Co₄Nb₄Si₇(110) (space group I4/mmm), 2 Si termination above Si
functional: DFT-r2SCAN
E_vac − E_F: 4.98 eV

rhombohedral CuS₄Ti₂(10-11), Cu termination above 2 S
functional: DFT-r2SCAN
E_vac − E_F: 5.26 eV

Cu₂Se₃SnTeZn(110) (space group Cm), a half-occupied layer of Te termination above Zn
functional: r²SCAN+rVV10
E_vac − E_F: 5.10 eV

YTi2Al4 (space group I4/mmm), (110) surface, ending in Al over 2 Ti
functional: DFT-r2SCAN
E_vac − E_F: 4.51 eV

S₇Y₅(010) (space group C2/m), S7Y5 termination above S7Y5
functional: DFT-r2SCAN
E_vac − E_F: 3.41 eV

CaCuO₄Rh(110) (space group Imma), a half-occupied layer of Ca termination above 2 O
functional: DFT-r2SCAN
E_vac − E_F: 3.90 eV

Ta2CoAl3 (space group R-3m), (10-11) surface, ending in Ta over Al
functional: DFT-r2SCAN
E_vac − E_F: 4.19 eV

L21 AlCo₂Zr(111), a half-occupied layer of Co termination above Al
functional: DFT-r2SCAN
E_vac − E_F: 4.10 eV